Simulation summary

Task: estimate the PBEsol result for orthorhombic CdGeAs2 (Ama2).
Answer: reflectance (589 nm) 36.72 %, refractive index at 589 nm 3.570, imaginary part of the refractive index at 589 nm 1.297, refractive index at 193 nm 1.083 and imaginary part of the refractive index at 193 nm 2.293
Measurements on CdGeAs2 (chalcopyrite, I-42d) find a refractive index of 3.6 (mid-infrared).

Task: estimate the mBEEF result for tetragonal SnFe4Ti3 (P4/mmm).
Answer: reflectance (589 nm) 56.19 %, refractive index at 589 nm 5.262, imaginary part of the refractive index at 589 nm 2.972, refractive index at 193 nm 1.299 and imaginary part of the refractive index at 193 nm 2.344

Task: estimate the PBEsol result for hexagonal Zn12ZrHfY2 (P-6m2).
Answer: reflectance (589 nm) 55.44 %, refractive index at 589 nm 2.392, imaginary part of the refractive index at 589 nm 3.157, refractive index at 193 nm 1.200 and imaginary part of the refractive index at 193 nm 2.518

Task: estimate the r²SCAN result for 1T-PdSe2 (P-3m1).
Answer: reflectance (589 nm) 73.21 %, refractive index at 589 nm 2.592, imaginary part of the refractive index at 589 nm 5.079, refractive index at 193 nm 1.397 and imaginary part of the refractive index at 193 nm 0.765

Q: What does LDA give for tetragonal ZnSe (I4/mmm)?
A: The reflectance (589 nm) is 33.77 %, the refractive index at 589 nm is 3.650, the imaginary part of the refractive index at 589 nm is 0.648, the refractive index at 193 nm is 1.487 and the imaginary part of the refractive index at 193 nm is 1.980.
In the lab, ZnSe (F-43m) shows a refractive index of 2.4 (infrared).

Task: estimate the r²SCAN result for tetragonal SnNa2Cl4I2 (I4/mmm).
Answer: reflectance (589 nm) 11.36 %, refractive index at 589 nm 2.017, imaginary part of the refractive index at 589 nm 0.006, refractive index at 193 nm 2.165 and imaginary part of the refractive index at 193 nm 1.291

Task: estimate the r²SCAN result for Pt2NiAl3 (Fmmm).
Answer: reflectance (589 nm) 63.38 %, refractive index at 589 nm 2.667, imaginary part of the refractive index at 589 nm 3.960, refractive index at 193 nm 1.227 and imaginary part of the refractive index at 193 nm 1.914

Q: What does rev-vdW-DF2 give for 2H-WTe2 (-1.5% uniaxial strain parallel to [11-20])?
A: The reflectance (589 nm) is 46.82 %, the refractive index at 589 nm is 4.718, the imaginary part of the refractive index at 589 nm is 1.671, the refractive index at 193 nm is 1.640 and the imaginary part of the refractive index at 193 nm is 2.055.

Task: estimate the MS2 result for Zr2AuAl3 (R-3m).
Answer: reflectance (589 nm) 52.19 %, refractive index at 589 nm 3.329, imaginary part of the refractive index at 589 nm 3.019, refractive index at 193 nm 1.211 and imaginary part of the refractive index at 193 nm 2.587

Task: estimate the HSE06 result for trigonal NiKO6I (P312) (remark: doubtful: two programs disagree under PBEsol).
Answer: reflectance (589 nm) 13.10 %, imaginary part of the refractive index at 589 nm 0.000 and refractive index at 193 nm 1.529

Task: estimate the SCAN result for beta-Mo2N.
Answer: reflectance (589 nm) 54.93 %, refractive index at 589 nm 4.375, imaginary part of the refractive index at 589 nm 3.153, refractive index at 193 nm 1.708 and imaginary part of the refractive index at 193 nm 2.481

Q: What does PBEsol give for cubic Cu2Pd6B (Fm-3m) ((001) biaxial strain, ε = +1%)?
A: The reflectance (589 nm) is 64.73 %, the refractive index at 589 nm is 2.143, the imaginary part of the refractive index at 589 nm is 3.798, the refractive index at 193 nm is 1.532 and the imaginary part of the refractive index at 193 nm is 1.571.